{"formula": "tetragonal MoSi2 (molybdenum silicide)", "sg": "No. 139", "case": "free-standing (110) slab, 1.81 nm thick,, slab of 8 atomic layers, ordered H adlayer (5.6 atoms/nm²) on the top surface", "xc": "DFT (r2SCAN)", "height of H above the film's highest atom [Å]": 1.69, "shortest distance from adsorbed H to Mo [Å]": 1.74}
{"formula": "NaCl-type LaBi", "case": "r2SCAN-relaxed structure", "xc": "DFT (PBEsol)", "remark": "without dispersion, so weakly bound layers or chains may lie too far apart", "product ρλ of resistivity and mean free path (constant mean free path) [×10⁻¹⁶ Ω m²]": 115}
{"formula": "AlN(10-10), with one NH2 on each top Al and one H on each top N", "case": "reaction N-H* + AlCl3 → N-AlCl2* + HCl (first ligand exchange), 0.93 nm² cell", "xc": "RPBE//r²SCAN+rVV10", "remark": "not checked against measurements", "adsorption energy before reaction (negative if bound) [eV]": -0.85, "reaction energy (from the separated reactants to the separated products) [eV]": -0.35, "reaction energy (from the separated reactants to the separated products, at the best site found) [eV]": -0.44, "reaction energy (from the separated reactants to the adsorbed products, before desorption) [eV]": -0.92, "desorption energy of the gaseous product [eV]": 0.57}
{"formula": "H interstitial in 1:3:2 (In:Ga:Zn) amorphous In-Ga-Zn oxide", "case": "H bound to a pair of Zn atoms at distances of 1.71 and 1.86 Å, q = 0, no O closer to H than the one at 2.41 Å", "xc": "DFT (r2SCAN)", "remark": "a learned potential made the glass", "Bader charge of H [e]": -0.18}
{"formula": "BO adsorbed on Si-terminated NiSi2(111)", "xc": "rev-vdW-DF2", "shortest bond from adsorbate B to surface Ni [Å]": 2.03, "shortest bond from adsorbate B to surface Si [Å]": 2.17, "shortest bond from adsorbate O to surface Si [Å]": 1.74, "B-O bond length within the adsorbate [Å]": 1.39}
{"formula": "HfZrO4", "sg": "Pc", "case": "vacancy of O next to interstitial H, polar orthorhombic phase, Hf and Zr in alternate (001) planes, charge -1, at a 4-fold site of O, C1 symmetry, local vibrational mode: the highest of 2", "xc": "HSE06 at r²SCAN's lattice", "harmonic wavenumber [cm-1]": 1588}
{"formula": "SnO2 (P42/mnm) with W on 3.12% of the Sn sites (8.6×10²⁰ cm⁻³)", "case": "periodic array of neutral dopants, at the undoped r2SCAN lattice, no spin-orbit coupling", "xc": "DFT (r2SCAN)", "remark": "not checked against measurements", "mean energy of the majority-spin W d level in the conduction band (above the valence band edge) [eV]": 3.26, "bottom of the majority-spin W d level in the conduction band (above the valence band edge) [eV]": 3.08, "top of the majority-spin W d level in the conduction band (above the valence band edge) [eV]": 3.38, "filling of the majority-spin W d level in the conduction band [%]": 0.0, "share on W of the majority-spin W d level in the conduction band [%]": 69}
{"formula": "reaction MoH2(EtCp)* → MoH2* + (EtCp)* on Mo(110)", "xc": "RPBE//rev-vdW-DF2", "remark": "this method puts whole depositions too far uphill", "reaction energy (each species adsorbed separately) [eV]": 0.51}
{"formula": "Cl on O's site in amorphous In-Ga-Zn oxide (In:Ga:Zn = 3:2:1)", "case": "mean over sites", "xc": "DD-PBE0", "remark": "a learned potential made the glass; not checked against measurements", "reaction energy of filling the O vacancy (negative if favourable) (from ½Cl2, charge 0 when empty and +1 when filled, Fermi level at the conduction band minimum) [eV]": -1.57, "reaction energy of filling the O vacancy (negative if favourable) (from ½Cl2, charge +2 when empty and +1 when filled, Fermi level at the conduction band minimum) [eV]": -2.15}
{"formula": "otherwise clean 2×1-reconstructed Si(001) under an in-plane strain of −3.0%", "case": "reaction SiH2* → SiH* + H* (decomposition of an adsorbed fragment; the group's H moves to a surface Si atom that is two bonds from its site) bridging the two atoms of one dimer (Si and Si), cell cross-section 2.22 nm² parallel to the surface", "xc": "HSE06-D3(BJ)//r²SCAN+rVV10", "remark": "r2SCAN+rVV10 missed its lab check on barriers; the path was followed in a higher electronic state", "activation barrier [eV]": 1.18, "reverse barrier [eV]": 1.00}
{"formula": "elementary step CHC(C)C(CH3)CO* + * → CCC(CH3)CO* + CH* on Ru(10-15)", "xc": "rev-vdW-DF2", "C-C distance in the transition state (breaking bond) [Å]": 1.80, "magnitude of the transition state's imaginary frequency (rigid slab) [cm-1]": 417, "net Bader charge on the adsorbate in the transition state [e]": -1.53, "zero-point correction to the forward barrier [eV]": -0.11}
{"formula": "tetragonal Al-V compound Al3V", "sg": "No. 139", "case": "aluminum–vanadium divacancy, TiAl3 prototype, Pearson symbol tI8", "xc": "r²SCAN + transition-state theory with r²SCAN vibrations", "remark": "this method missed its lab check on diffusion in compounds; a lower path may exist; uses lower magnetic states in which it wasn't relaxed", "log10 of the defect's own diffusion coefficient in cm²/s at 300 °C (along c)": -24.4}
{"formula": "dipolar dissociation (DD) channel e⁻ + SiCl2Br → Br⁻ + [SiCl2]⁺ + e⁻ (gas phase)", "xc": "B2GP-PLYP-D3(BJ)//ωB97X-D3(BJ)", "remark": "not checked against measurements", "thermochemical threshold energy at 0 K [eV]": 8.43}
{"formula": "gas-phase reaction ScCl2I → ScCl2 + I", "xc": "a collision-limit estimate on CCSD(T)//PBE0-D3(BJ)", "remark": "not checked against measurements", "log10 of an upper bound on the high-pressure rate constant in s⁻¹ (200 °C)": -23.0, "log10 of an upper bound on the high-pressure rate constant in s⁻¹ (300 °C)": -16.1, "log10 of an upper bound on the high-pressure rate constant in s⁻¹ (400 °C)": -11.3}
{"formula": "substitutional chlorine impurity (Cl_O) in low-density (4.75 g cm⁻³) amorphous InGaZnO4", "case": "where the host O had bonds of 2.06 Å to Zn and 2.07 and 2.09 Å to In, Fermi level at the bottom of the conduction band, with respect to 1/2 Cl2 and 1/2 O2", "xc": "HISS", "remark": "a learned potential made the glass; not checked against measurements; one site in one model; the ion has left its site, so it's more like an interstitial near a neutral vacancy", "formation energy (charge -1) [eV]": 0.65}
{"formula": "the gas-phase reaction NbCl5 + HF → NbFCl4 + HCl", "xc": "ωB97M-V//PBE0-D3(BJ)", "remark": "not checked against measurements; the barrier from the reactants' complex may be much higher", "activation enthalpy at 298 K (one step, from separated reactants) [kJ/mol]": 0.5, "Gibbs energy of activation at 298 K and 1 bar (one step, from separated reactants) [kJ/mol]": 41, "Gibbs energy of activation at 500 K and 1 bar (one step, from separated reactants) [kJ/mol]": 69, "Gibbs energy of activation at 700 K and 1 bar (one step, from separated reactants) [kJ/mol]": 97}